Calculated properties

At the r²SCAN level, H_{i}–Y_{Zr} in ordered Hf0.5Zr0.5O2 (Pc) (spin magnetic moments of 1 and 0 μB in charge states +1 and 0, respectively, metastable in charge state 0) (remark: the same atoms are lower as another defect; one charge would lose its carrier to a band; the host itself traps this carrier about as well; this method missed its lab check) shows a trap level Et − Ev (+/0) of -0.07 eV and a donor ionization energy (+/0) of 4.53 eV.